Computed values

| Formula | Symmetry | Method | Result |
|---|---|---|---|
| RbK₃C₄O₄ | Amm2, orthorhombic | HSE06 | ρ_calc 2.509 g/cm³; avg. NN distance rNN 1.739 Å; lattice parameter a 5.683 Å; unit cell dimension b 5.686 Å; lattice constant c 12.89 Å; K–neighbour distance averaged over the 9 closest atoms 2.939 Å |
| Au9In3BiSb2 | R3 | r2SCAN | ρ_calc 12.54 g/cm³; avg. NN distance rNN 2.760 Å; lattice parameter a 8.089 Å; lattice constant c 18.02 Å; Bi–neighbour distance averaged over the 11 closest atoms 3.234 Å; Sb–neighbour distance averaged over the 11 closest atoms 3.194 Å |
| Ti2TaNbTe2 | P4mm | r2SCAN+D3(BJ) | ρ_calc 8.259 g/cm³; avg. NN distance rNN 2.824 Å; Nb–neighbour distance averaged over the 14 closest atoms 3.066 Å; Ta–neighbour distance averaged over the 14 closest atoms 3.069 Å |
| Ca₃Zn₉InGa₂ | Fmm2, orthorhombic | r2SCAN | ρ_calc 5.494 g/cm³; avg. NN distance rNN 2.640 Å; lattice parameter a 6.109 Å; unit cell dimension b 17.93 Å; lattice constant c 10.63 Å; Ga–neighbour distance averaged over the 5 closest atoms 2.524 Å |
| SrCaSb2O2Se3 | Cm | r2SCAN | ρ_calc 5.104 g/cm³; avg. NN distance rNN 2.361 Å; lattice parameter a 13.31 Å; unit cell dimension b 3.986 Å; lattice constant c 9.369 Å; interaxial angle β in the conventional cell 123.1 ° |
| Zr2TaNb3N2 | Imma | r2SCAN | ρ_calc 9.041 g/cm³; avg. NN distance rNN 2.312 Å; lattice parameter a 4.690 Å; unit cell dimension b 4.693 Å; lattice constant c 22.37 Å; avg. NN distance (Nb) 2.580 Å |
| Cu₂RuPtZn | C2, monoclinic | r2SCAN | ρ_calc 12.32 g/cm³; avg. NN distance rNN 2.603 Å; lattice parameter a 4.583 Å; unit cell dimension b 13.24 Å; lattice constant c 4.568 Å; interaxial angle β in the conventional cell 108.1 ° |
| Sc8RuPtPd4Zn2 | C2/m | r2SCAN | ρ_calc 7.074 g/cm³; avg. NN distance rNN 2.803 Å; lattice parameter a 15.48 Å; unit cell dimension b 4.643 Å; lattice constant c 8.037 Å; interaxial angle β in the conventional cell 99.92 ° |
| In₂Ga₃BAs₆ | Pm, monoclinic | r2SCAN | ρ_calc 5.425 g/cm³; avg. NN distance rNN 2.359 Å; lattice parameter a 6.964 Å; unit cell dimension b 4.011 Å; lattice constant c 9.852 Å; interaxial angle β in the conventional cell 90.12 ° |
| MgHgPb₂P₄ | I4̄, tetragonal | r2SCAN | ρ_calc 5.925 g/cm³; avg. NN distance rNN 2.567 Å; lattice parameter a 5.988 Å; lattice constant c 11.93 Å; Pb–neighbour distance averaged over the 4 closest atoms 2.624 Å |
| Hf₃Nb₃CoSb₂ | P6̄2m, hexagonal | r2SCAN | ρ_calc 10.75 g/cm³; avg. NN distance rNN 2.725 Å; lattice parameter a 7.506 Å; lattice constant c 3.535 Å; Nb–neighbour distance averaged over the 13 closest atoms 3.138 Å |
| Zr₃Pt₃ZnGa₂ | Amm2, orthorhombic | r2SCAN | ρ_calc 11.20 g/cm³; avg. NN distance rNN 2.684 Å; lattice parameter a 3.556 Å; unit cell dimension b 12.39 Å; lattice constant c 7.162 Å; Ga–neighbour distance averaged over the 4 closest atoms 2.621 Å |